rVV10 predicts that BaBiTe2F (C2/m, no. 12) has a mean atomic volume of 32.8 Å3/atom. r²SCAN predicts that PdPb3 (Pmmn, no. 59) has a mean atomic volume of 26.9 Å3/atom. HSE06 predicts that Mn5Ga2Ge (I-4m2, no. 119) ((001) biaxial strain, ε = +1%) (remark: not the ground state) has a net magnetization of 0.00 μB/atom. WC predicts that TaCo4Au (F-43m, no. 216) (FM state) (remark: doubtful) has a net magnetization of 0.47 μB/atom. r2SCAN+D3(BJ) gives C10H14O4Pt (P-1, no. 2) ((001) biaxial strain, ε = -0.8%) an electron effective mass of 2.46 m_0. PET-OMat-S (machine-learned potential) predicts that IrAg2CuAl4 (P3m1, no. 156) ((0001) biaxial strain, ε = +1%) has a mean atomic volume of 16.2 Å3/atom. r²SCAN gives Ni2CuSn (Fm-3m) a density of states within about 0.2 eV of the Fermi energy of 0.518 states/eV per atom and a mean magnitude of the group velocity on the Fermi surface of 6.482 10⁵ m/s. r²SCAN gives CuGeSiP3 (Cm, no. 8) a minimum first-shell coordination distance d_min of Ge of 2.272 Å and a maximum distance from Ge to its first-shell neighbors of 2.443 Å. MACE-MPA-0 (machine-learned potential) predicts that BaMn2F6 (P-31m, no. 162) has a Voigt–Reuss–Hill shear modulus of 19.37 GPa, a modulus of elasticity (Hill average) of 52.05 GPa, an elastic constant C11 of 86.75 GPa, an elastic constant C12 of 51.36 GPa, an elastic constant C13 of 40.29 GPa and an elastic constant C33 of 69.07 GPa. MACE-MPA-0 (machine-learned potential) predicts that Pd2PtNi3 (R-3m) has a formation energy per atom of 0.01 eV atom⁻¹. PET-OMat-S (machine-learned potential) gives TiCo2PdSi5 (P3m1, no. 156) a lowest Γ-point phonon frequency excluding acoustic modes (imaginary reported as negative) of 85.93 cm⁻¹. PET-MAD-S 1.6 (machine-learned potential) predicts that TiWCSi (R3m, no. 160) (+2.4% equibiaxial strain in (0001), other strain components zero) has a strain energy E_s of 19.17 meV per atom and an average in-plane normal stress (+ tensile, − compressive) of 9.479 GPa. PBEsol predicts that NaAu3ZrTe4 (P-42m, no. 111) (-3.6% equibiaxial strain in (100), other strain components zero) (remark: doubtful) has a reciprocal of the direction-averaged inverse hole effective mass of 0.504 m_0. LDA gives PtMoS4 (C2/m, no. 12) (remark: doubtful: it includes the strain energy of another functional's geometry) a formation energy per atom of -0.50 eV atom⁻¹. LAK gives TiVCr2N4 (Pmmm, no. 47) (pressure: 6 GPa) a density of states within about 0.2 eV of the Fermi energy of 0.455 states/eV per atom, a spin polarisation in the vicinity of the Fermi level of 5.51 % and a maximum local spin moment of 2.680 Bohr magnetons. r²SCAN gives FeIr8 (I4/mmm, no. 139) (+3% equibiaxial strain in (001), other strain components zero) (remark: doubtful) a strain energy E_s of 56.32 meV per atom. PBEsol predicts that Sn2CrTe2F2 (P-4m2, no. 115) ((001) biaxial strain, ε = +4.5%) (remark: not the ground state) has a mean atomic volume of 22.7 Å3/atom. PBEsol predicts that Sc5Ag4Li (P4/mmm, no. 123) (remark: without LO-TO splitting) has a top zone-centre optical mode of 370 cm⁻¹. RPA@r2SCAN predicts that HfPo (F-43m, no. 216) has an E − E(NiAs-type) of 881.0 meV per atom. HSE06 gives Ba3SrW2O6F8 (P1) a theoretical direct band gap of 5.292 eV. EAM (force field) gives FePt2Pd6 (C2/m, no. 12) a compression modulus of 217 GPa. SevenNet-0 (machine-learned potential) gives Nb3Si5C8 (P3m1, no. 156) (uniaxial [1-100] strain of +1.2%) a strain energy E_s of 1.125 meV per atom and a σ_uniaxial (tensile > 0) of 2.592 GPa. GFN1-xTB (tight binding) predicts that TiW3S7Se (P3m1, no. 156) (remark: doubtful: it relaxed to a cell whose proportions differ from the given one's by over 8%) has a density of states within about 0.4 eV of the Fermi energy of 0.335 states/eV per atom. MS2 gives CdBiO2F (P21/m, no. 11) a theoretical direct band gap of 2.883 eV.